| crystal | space group | system | method | remark | result |
|---|---|---|---|---|---|
| Sc5AlN6 | C2/m | +0.5% uniaxial strain along [100] | PBE | - | ΔE vs. the undeformed cell 0.303 meV atom⁻¹; uniaxial stress (+ tensile, − compressive) 1.970 GPa |
| rocksalt scandium(III) nitride | - | +3% uniaxial strain along [001], other dimensions held | RPBE | - | ΔE vs. the undeformed cell 10.15 meV atom⁻¹; uniaxial stress (+ tensile, − compressive) 8.724 GPa |
| In2GaAlN4 | Cm | +2% uniaxial strain along [100] | PET-OMat-S (machine-learned potential) | - | ΔE vs. the undeformed cell 3.263 meV atom⁻¹; uniaxial stress (+ tensile, − compressive) 3.860 GPa |
| CuAlCl4 | P2/m | +2.4% uniaxial strain along [100] | PBE+D4 | - | ΔE vs. the undeformed cell 0.854 meV atom⁻¹; uniaxial stress (+ tensile, − compressive) 0.515 GPa |
| monoclinic manganese iron gallium fluoride MnFeGa₂F₁₀ | C2/m | +3% biaxial strain in the (001) plane, other dimensions held | PBE | doubtful | ΔE vs. the undeformed cell 14.64 meV atom⁻¹ |
| SnSb₂Te₄ | - | 2D sheet, +3% biaxial strain in its plane | PBEsol | - | ΔE vs. the undeformed cell 12.55 meV atom⁻¹; average in-plane stress (tensile positive) 2.792 N/m |
| CoNi3Cu8 | Pm-3m | -3.6% biaxial strain in the (110) plane | SevenNet-l3i5 (machine-learned potential) | - | ΔE vs. the undeformed cell 11.10 meV atom⁻¹; average in-plane stress (σxx + σyy)/2 (tensile > 0) -4.892 GPa |
| Li2TaNbO6 | C2 | +2% biaxial strain in the (100) plane | PBEsol | - | ΔE vs. the undeformed cell 3.311 meV atom⁻¹; average in-plane stress (σxx + σyy)/2 (tensile > 0) 2.612 GPa |
| orthorhombic indium orthophosphate (InPO₄) | Pnma | +2.4% uniaxial strain along [010] | PET-OMAD-S (machine-learned potential) | - | ΔE vs. the undeformed cell 2.799 meV atom⁻¹; uniaxial stress (+ tensile, − compressive) 2.946 GPa |
| tetragonal potassium lanthanum ruthenium oxide KLaRu₂O₆ | P4/mmm | +2.4% uniaxial strain along [001] | SevenNet-0 (machine-learned potential) | - | ΔE vs. the undeformed cell 3.709 meV atom⁻¹; uniaxial stress (+ tensile, − compressive) 3.881 GPa |
| orthorhombic titanium tin sulfide TiSnS₄ | Imma | +1.8% shear strain between [010] and [001] | AM05 | - | ΔE vs. the undeformed cell 0.683 meV atom⁻¹; τ_shear 0.562 GPa |
| half-Heusler titanium nickel stannide | - | +2.25% biaxial strain in the (001) plane, other dimensions held | PBE | - | ΔE vs. the undeformed cell 14.64 meV atom⁻¹; average in-plane stress (σxx + σyy)/2 (tensile > 0) 5.890 GPa |
| diopside (CaMgSi2O6) | C2/c | -2% biaxial strain in the (001) plane | PET-OMat-S (machine-learned potential) | - | ΔE vs. the undeformed cell 6.065 meV atom⁻¹; average in-plane stress (σxx + σyy)/2 (tensile > 0) -4.502 GPa |
| Sr2TiSnO6 | I4/m | +3% uniaxial strain along [110], other dimensions held | vdW-DF-C09 | - | ΔE vs. the undeformed cell 9.881 meV atom⁻¹; uniaxial stress (+ tensile, − compressive) 8.024 GPa |
| trigonal hafnium titanium aluminum nitride Hf₂Ti₂AlN₃ | P3̄m1 | +1.5% biaxial strain in the (0001) plane, other dimensions held | PET-MAD-S 1.6 (machine-learned potential) | - | ΔE vs. the undeformed cell 7.635 meV atom⁻¹; average in-plane stress (σxx + σyy)/2 (tensile > 0) 6.290 GPa |
| orthorhombic InB₂AlP₄ | Amm2 | -1% uniaxial strain along [001] | PBEsol | - | ΔE vs. the undeformed cell 0.923 meV atom⁻¹; uniaxial stress (+ tensile, − compressive) -1.754 GPa |